Calculated properties

crystal, space group, theory, real part ε_1 of the complex permittivity for 633 nm light, imaginary part of the dielectric constant at a wavelength of 633 nm
Ga5 La2 Pt3, "Ibam, no. 72", r2SCAN, -0.56, 14